First-principles data

free-standing brookite TiO₂(210) slab with 5 cation layers, orientation given in the axes of a 9.2 × 5.4 × 5.1 Å cell, both faces clean by LDA on r2SCAN+rVV10 geometries (remark: not checked against measurements) => γ_surf (mean of both faces) 0.98 J/m², size of the vacuum-level shift from one face to the other 0.00 eV
polar o-phase (Pca21) Hf₀.₅Zr₀.₅O₂ (111) film with 2 layers of metal ions and vacuum on both sides, adsorbed OH⁻/H⁺ pairs at 1 per 45 Å² (anion on the positive face, cation on the negative), alternately stacked Hf and Zr planes, polar direction parallel to c by one-shot HSE06 on r2SCAN+rVV10 orbitals and geometries (remark: not checked against measurements) => γ_surf (mean of both faces, relative to the crystal and free H2O at 0 K) 0.94 J/m², relative energy ΔE taking the bulk m-phase (P21/c) and isolated H₂O at 0 K as zero 730.2 meV per cation, relative energy of the parent bulk polymorph, referenced to bulk monoclinic P21/c 66.1 meV per cation, E_ads per charge pair put on the faces of the bare film by taking up H₂O (negative if favourable) -1.422 eV